A (1 1 0)-oriented surface of YScIrNi [F-43m] (4.6 Å thick layer) was studied in HISS, where its computed band gap equals 0.0 eV.

Within LDA, ordered HfSe1.5Te0.5 [Pm] is found to have a DOS within ~0.2 eV of EF of 0.109 states/eV per atom.

Within PBEsol, Pt substituting for Nb in C15 NbCo2 [Fd-3m] (1 in 8) is found to have a DOS within ~0.4 eV of EF of 1.462 states/eV per atom, a spin polarization near the Fermi level of -9.16 %, a total spin moment per cell of 4.467 Bohr magnetons and a maximum spin magnetic moment on a single atom of 0.318 Bohr magnetons.

A Mn_Nb center in double perovskite Sr2AlNbO6 (site fraction 1/4) was studied in PBEsol, where its energy of substitution equals 5.5 eV.

F substituting for O (next to 1 Mo) in NaH3Co2Mo2O10 [C2/m] (1 in 20) was studied in HSE06, where its computed widest gap in the density of states around EF equals 2.501 eV, its computed energy gap between occupied and unoccupied states equals 2.501 eV, its total spin moment per cell equals 11 Bohr magnetons and its maximum spin magnetic moment on a single atom equals 2.689 Bohr magnetons.

A sheet of ordered GaSe0.75S0.25 [C2/m] (N = 2 layers) was studied in r²SCAN+rVV10, where its CBM depth below vacuum equals 3.8 eV.

Within HISS, a F_O center in Zr9Mo4O3 [P6_3/mmc] (site fraction 1/6) is found to have a DOS within ~0.4 eV of EF of 0.451 states/eV per atom.

Sn2Si5C [I-4] was studied in GFN1-xTB (tight binding), where its K0 equals 100 GPa.